Computed values

1. AlCl adsorbate on the aluminum-terminated (001) face of θ-CuAl2: rev-vdW-DF2 (remark: this method missed its lab check on binding energies) Gibbs adsorption energy within the harmonic approximation at 200 °C and 10 Pa -0.50 eV, Gibbs adsorption energy within the harmonic approximation at 300 °C and 10 Pa -0.27 eV, Gibbs adsorption energy within the harmonic approximation at 400 °C and 10 Pa -0.03 eV
2. bare C54-TiSi2(001), RuO4 adsorbed, 1.57 nm² cell: rev-vdW-DF2//r2SCAN+rVV10 (remark: not checked against measurements; includes a rearrangement of the surface; the adsorbed molecule has a nearly broken bond; the slab has a lower form) energy change on adsorption of the intact molecule (negative if bound) -6.62 eV
3. TaI_ads + H_ads -> Ta_ads + HI_ads on Al3Ta(110) (Al-terminated): rev-vdW-DF2 (remark: this method puts whole depositions too far uphill) reaction energy with each species adsorbed separately 2.05 eV
4. dissociation of adsorbed Si3H8 into adsorbed SiH3SiH2SiH2 and H on Ni/Si-terminated NiSi(111) at a preadsorbed Si coverage of 2.6 nm⁻², 1.16 nm² cell: harmonic transition-state theory on r2SCAN+rVV10//rev-vdW-DF2 (remark: the same calculation in rev-vdW-DF2 missed its lab check on clean surfaces' barriers) log10 of the rate constant of the forward reaction in s⁻¹ at 200 °C 7.9, log10 of the rate constant of the forward reaction in s⁻¹ at 300 °C 8.5, log10 of the rate constant of the forward reaction in s⁻¹ at 400 °C 8.9, log10 of the reverse rate coefficient in s⁻¹ per surface site at 300 °C, for unit coverages of the reacting species 0.8, log₁₀ of the surface reaction probability per collision from the gas phase at 300 °C -3.9
5. NbO2 + F⁺ + 2e⁻ channel in the electron ionization of gas-phase NbO2F: B2GP-PLYP-D3(BJ)//ωB97X-D3(BJ) (remark: not checked against measurements) thermochemical onset at 0 K 23.37 eV
6. gas-phase reaction Sb(SiMe3)3 + H2O → Sb(SiMe3)2(OH) + SiHMe3: PBE0-D3(BJ) (remark: not checked against measurements; the barrier from the reactants' complex may be much higher) ΔH‡ (298 K), one step, relative to separated reactants 217.7 kJ mol⁻¹, single-step activation entropy from isolated reactants at T = 298 K, p = 1 bar -133 J/(mol K)
7. am-Ga2O3, Ga atom (bonded to 5 O; 3.81 Å from the defect) at interstitial H (charge -1; as H on metal; nearest metals Ga at 1.5 Å, Ga at 2.9 Å, Ga at 2.9 Å, Ga at 3.0 Å and Ga at 3.3 Å): DFT (r2SCAN) (remark: such values missed their lab check; a learned potential made the glass; usually not the lowest form at this charge; the sign means little, as η is near 1) ⁷¹Ga NMR quadrupolar coupling parameter C_Q 22.6 MHz, quadrupolar asymmetry parameter η_Q 0.95
8. surface reaction CH2CH(CH)O(ads) + O(ads) → CHCH(CH)O(ads) + OH(ads) on Ir(211): r2SCAN+rVV10//rev-vdW-DF2 (remark: not checked against measurements) reaction energy with each species adsorbed separately -0.15 eV
9. rutile TiO2, (001) film at +2% biaxial strain, space group I-4, the ideal rutile cell's axes a ≤ b: PBEsol on r2SCAN+rVV10 geometries (remark: this method missed its lab check; its symmetry isn't settled) electronic dielectric constant along a 6.87, b-axis optical permittivity 6.87, electronic (ion-clamped) permittivity along c 8.67
10. monoclinic (P21/c) Hf0.5Zr0.5O2 with Ga on 6.25% of the cation sites and compensating vacancies on 1.56% of the O sites, clamped to the polar phase's (001) plane at +1% biaxial strain, in its own lowest orientation, one quasi-random Hf15Zr15Ga2O63 cell: r2SCAN+rVV10 volume per cation site 34.24 Å3, average biaxial film stress σ_f (compressive negative) -3.6 GPa
11. clean (100)-oriented TiN surface, reaction [C4H7O]* + Ru(EtCp)2 → EtCp* + [C4H7O]Ru(EtCp)* (Ru(EtCp)2 = bis(ethylcyclopentadienyl)ruthenium) at a full inhibitor layer of butanal (bound by butanal → C4H7O* + ½ H2; 5.6 per nm²), 1.78 nm² cell: optB88-vdW//r2SCAN+rVV10 (remark: not checked against measurements; a structure isn't fully relaxed; from a constrained structure, not a true saddle) E_TS relative to the separated reactants 6.81 eV, transition-state energy relative to the adsorbed state 7.87 eV
12. low-density non-crystalline InGaZnO4 (mass density 5.24 g/cm³), O atom (bonded to 3 In and 1 Zn; 3.05 Å from the defect) at interstitial H (charge -1; as a hydroxyl; nearest metals Ga at 2.4 Å, Zn at 2.5 Å, Ga at 2.6 Å, Zn at 2.6 Å and Zn at 3.0 Å): DFT (r2SCAN) (remark: such values missed their lab check; a learned potential made the glass; metals trap two of the electrons, and in HSE06 such forms are almost never as stable as charge +1; includes a lasting rearrangement of the glass) ¹⁷O quadrupole coupling constant (C_Q) 1.66 MHz, quadrupolar asymmetry parameter η_Q 0.18
13. native oxide of molybdenum, modeled as amorphous MoO3 with 4.1 OH per nm², reaction [C4H9O3P]H* + HfCl4 → [C4H9O3P]HfCl3* + HCl at a full inhibitor layer of butylphosphonic acid (bound by BuPO3H2 + OH* → PC4H10O3* + H2O; 3.4 per nm²), less one molecule per cell,, 1.46 nm² cell, gas at 10 Pa: transition-state theory on HSE06-D3(BJ)//r2SCAN+rVV10 (remark: not checked against measurements; a structure isn't fully relaxed; from a constrained structure, not a true saddle; one patch of a glass that a learned potential made; the reference layer relaxed to a lower form; with estimated vibrations) log10 of the surface reaction rate constant relative to the adsorbed state, k in s⁻¹, T = 250 °C 8.9
14. the aqueous cleavage of the Sc-N bond of Sc(OH)2(H2O)-NHSc(OH)2(H2O) (a cluster model of ScN) by HF2⁻, 3 further explicit waters, etchant at 1 mol/L, a path on which the metal first binds the new group: ωB97M-V/SMD//B3LYP-D4 (remark: this method missed its lab check; the metal has fewer neighbors than in many solids, so may react far more easily than its film; the metal may hold too few waters; ωB97M-V's barriers on metals are below measured ones; forms with a further bridge, which can be much lower, were left out) Gibbs free energy of activation ΔG‡ at 25 °C for the greatest climb from the reactants or any previously reached minimum 51.8 kJ mol⁻¹, log₁₀(k_TST/s⁻¹) per bond (25 °C, [etchant] = 1 M) 3.7
15. cleavage of the Si–O bond by H3PO4 in water for the SiF3-OGe(OH)3 cluster model of oxidized SiGe, 3 further explicit waters, etchant at 1 mol/L, associative path: ωB97M-V/SMD//B3LYP-D4 (remark: this method missed its lab check) Gibbs free energy of the reactant complex relative to the separated reactants at 25 °C 19.6 kJ mol⁻¹, ΔG(INT1, adduct) at 25 °C relative to separated reactants 9.9 kJ mol⁻¹, ΔG‡(TS2) with respect to the separated reactants for Si–O bond formation at 25 °C 22.3 kJ mol⁻¹, ΔG(IM2) relative to isolated reactants (adduct, T = 25 °C) 10.7 kJ mol⁻¹, TS3 free energy referenced to the free reactants (H transfer, 25 °C) 25.5 kJ mol⁻¹, Gibbs energy ΔG at 25 °C of the third intermediate (an adduct) referenced to infinitely separated reactants 16.3 kJ mol⁻¹
16. regular Ga–O bond near the interface between amorphous InGaZnO4 and amorphous HfO2 on top of it, 1.4 Å into the amorphous InGaZnO4 from interface 1, total charge 0, reaction: among the atoms of Ga-O + H2, a step that breaks Ga-H, Ga-H and O-H and forms Ga-H, Ga-H and O-H: RPBE (remark: one path at one site in one model; not checked against measurements) initial-state energy relative to the isolated neutral site and gas-phase H2 1.65 eV, FS energy referenced to the separated reactants, neutral site and gas-phase H2 1.22 eV
17. additional H atom in a-TaN, in one cell, at the most stable site, with nearby atoms Ta 1.86, Ta 1.92, N 2.23 Å away, without zero-point energy: PBEsol on rescaled r2SCAN geometries (remark: not checked against measurements; a learned potential made the glass) solution energy per atom at the most stable site relative to H2 gas -0.32 eV
18. Cl-terminated monoclinic HfO2(-111) (2.3 terminal and 6.9 bridging Cl nm⁻²), reaction Cl* + SiMe3(NMe2) → NMe2* + SiMe3Cl (SiMe3(NMe2) = (dimethylamino)trimethylsilane), 1.31 nm² cell, gas at 10 Pa: transition-state theory on rev-vdW-DF2//r2SCAN+rVV10 (remark: this method missed its lab check on sticking probabilities; includes the strain of a crowded layer) log10 of the net rate per site in s⁻¹ at 150 °C, ignoring competing reactions -32.3, log10 of the net rate per site in s⁻¹ at 250 °C, ignoring competing reactions -26.8, log10 of the net rate per site in s⁻¹ at 350 °C, ignoring competing reactions -23.0, log10 of the net rate per site in s⁻¹ at 450 °C, ignoring competing reactions -20.3
19. an isolated pair of neutral Cr and Au atoms, lowest electronic state found, head-on collision, by centre-of-mass energy: scalar-relativistic LDA (remark: not checked against measurements) closest-approach distance at 1000 eV 0.646 Å, closest-approach distance at 3000 eV 0.4651 Å
20. Mo(110), with half a layer of O in threefold hollows (2×1), F atom (bonded to C, and to Mo of the surface; one of 3 alike) of intact adsorbed hexafluorobutadiene, coverage 0.89 per nm²: r2SCAN ΔSCF on r2SCAN+rVV10 geometries (remark: not checked against measurements; a bond of the surface opens) F 1s XPS chemical shift from F in the 1.31 Å F–C bond of gas-phase C4F6 (work function of the adsorbate-free surface added) -3.79 eV, initial-state part of the F 1s shift (relative to F bonded to C in gaseous C4F6, 1.31 Å from its heavy neighbour, after adding the adsorbate-free surface's work function) -0.61 eV, final-state (screening) part of the F 1s shift (relative to F bonded to C in gaseous C4F6, 1.31 Å from its heavy neighbour, after adding the adsorbate-free surface's work function) -3.18 eV
21. hexagonal lanthanum oxide in P-3m1, No. 164, F substitutional on O, charge 0, spin 1/2, on the O site with 6 La at a mean 2.73 Å, about C3v symmetry, nucleus: La with 7 O at 2.37 to 2.86 Å, with the most spin, mean of 3 alike: hybrid DFT (HSE06) (remark: this charge is never the stable one; the defect's images may have set the spin's place) integrated spin magnetization in the atom's Voronoi volume 0.092 electrons, s contribution to the site's PAW-sphere spin magnetisation 0.001 electrons, site-projected net spin of p character (PAW sphere) 0.003 electrons, d-orbital spin population in the atom's PAW sphere 0.040 electrons, f-electron spin density integrated over the atomic PAW sphere 0.010 electrons
22. c-boron nitride, interstitial B, in its lowest form at each charge: hybrid DFT (HSE06) (remark: not checked against measurements) principal value of the isotropic elastic dipole tensor, P, for q = +3 and E_F = E_VBM (positive = expansive) 20.0 eV
23. the first transition state in the aqueous cleavage of the Ta-O bond of TaO(OH)2-OTaO(OH)2 (a cluster model of Ta2O5) by H3PO4, 3 further explicit waters, etchant at 1 mol/L, a path on which the metal first binds the new group; at this point: Ta-O forms: B3LYP-D4/C-PCM tantalum–oxygen separation along the bond to the leaving group 1.916 Å, abs(ν_imag) 156 1/cm, incipient Ta–O bond length 2.761 Å, angle of the bond being formed to the leaving-group bond 78 degrees
24. one Na atom on free-standing pristine monolayer GaSe: rev-vdW-DF2 on r2SCAN+rVV10 geometries (remark: not checked against measurements) trans-sheet penetration energy barrier measured from the as-landed position 1.78 eV